[RPBE] Co(0001) with one in four surface atoms substituted by In (remark: the added element's arrangement is assumed): work function = 4.1 eV
[scalar-relativistic ωB97M-V] free pair of neutral phosphorus and krypton atoms, head-on approach along the lowest potential curve found, at the stated c.m. energy (remark: not checked against measurements): distance of closest approach (at 1000 eV) = 0.517 Å, distance of closest approach (at 3000 eV) = 0.3395 Å
[HSE06 on r2SCAN geometries] amorphous InGaZnO4 (a-InGaZnO4), Zn atom (bonded to 5 O; 3.25 Å from the defect) at an O vacancy (charge 0; the missing O was bonded to 2 In, 1 Ga and 1 Zn; nearest metals In at 1.9 Å, Zn at 2.0 Å, Ga at 2.0 Å, In at 2.1 Å and Zn at 3.3 Å) (remark: such values missed their lab check; a learned potential made the glass): quadrupole coupling C_Q of ⁶⁷Zn = 17.7 MHz
[LDA] polar orthorhombic HfO2 (space group Pca2_1) with 6.25% of the cations replaced by Sc and 3.12% of the anions replaced by F, stress-free, one Hf30Sc2O62F2 SQS, monodomain, 1 = long axis, 3 = polarization direction with fluorite as the nonpolar reference (remark: not checked against measurements): piezoelectric constant e33 = -1.37 C/m², piezoelectric constant e31 = -1.25 C/m², piezoelectric constant e32 = -1.34 C/m², piezoelectric constant e15 = -0.18 C/m², piezoelectric constant e24 = 0.64 C/m²
[r2SCAN-D4//ωB97X-D3(BJ)] gas-phase dissociative ionization e⁻ + NiCpF → NiCp + F⁺ + 2 e⁻ (remark: not checked against measurements): thermochemical threshold energy at 0 K = 23.06 eV
[transition-state theory on ωB97M-V//r2SCAN+rVV10] methylated amorphous SiO2 as a model for SiOCH, with 2.8 Si–CH3 nm⁻² and 1.4 OH nm⁻², reaction O-H* + Mo(C6H6)2 → O-Mo(C6H6)(C6H6·H)*, 1.45 nm² supercell, gas pressure 10 Pa (remark: r2SCAN+rVV10 missed its lab check on sticking probabilities; a lower path may exist; one patch of a glass that a learned potential made; the slab may have a lower form): Arrhenius activation energy of the reaction from the adsorbed state (250 °C) = 1.68 eV, log10 of the rate constant of the reaction from the adsorbed state in s⁻¹ (250 °C) = -4.1, log10 of the reverse rate constant in s⁻¹ (250 °C) = 0.4
[rev-vdW-DF2] Rh(cyclo[CCHCHCHCH])(cod) adsorbed on Rh(111), cod: 1,5-cyclooctadiene: shortest bond from adsorbate Rh to surface Rh = 2.65 Å, shortest bond from adsorbate C to surface Rh = 2.04 Å, longest Rh-C bond length within the adsorbate = 2.34 Å, longest C-C bond length within the adsorbate = 1.54 Å
[r2SCAN+rVV10] free film of θ (C2/m) Al2O3, with water at a chemical potential of -1.5 eV from a free molecule's energy at 0 K, from bulk and surface energies alone (remark: this method missed its lab check): thickness below which it is more stable than the α (corundum, R-3c) phase (at that phase's density) = 2.4 nm
[rev-vdW-DF2] Ru(10-15) with adsorbed CH2C(CH)O (remark: this method missed its lab check): formation energy (against CH4(g), H2O(g) and H2(g)) = 2.04 eV
[a collision-limit estimate on PBE0-D3(BJ)] gas-phase reaction SeHEt → SeH + Et (remark: not checked against measurements): log10 of an upper bound on the high-pressure rate constant in s⁻¹ (200 °C) = -10.3, log10 of an upper bound on the high-pressure rate constant in s⁻¹ (300 °C) = -5.3, log10 of an upper bound on the high-pressure rate constant in s⁻¹ (400 °C) = -1.9
[r2SCAN on r2SCAN+rVV10 geometries] bare (111)-oriented copper surface, surface Cu atom (bonded to 9 Cu, and to N of the adsorbate; 0.2 Å above the adsorbate-free surface's top heavy atom; one of 2 alike) beside the adsorbed product of the step Ti(NMe2)4 → Ti(NMe2)3* + NMe2*, coverage = 1.14/nm2 (remark: the product may have lower forms): Bader charge of Cu (ground state) = 0.18 e, Bader charge of Cu (with the core hole, counting its charge) = 0.67 e
[PBEsol on rescaled r2SCAN geometries] orthorhombic titanium disilicide (TiSi2) (Fddd), Br_i defect, kick-out configuration with Br on the Si site, in equilibrium with 1 bar HBr and 1 bar H2, provided no compound precipitates (remark: not checked against measurements): log10 of the solubility in Br atoms per host atom (100 °C) = -65.0, log10 of the solubility in Br atoms per host atom (400 °C) = -38.4, log10 of the solubility in Br atoms per host atom (800 °C) = -26.0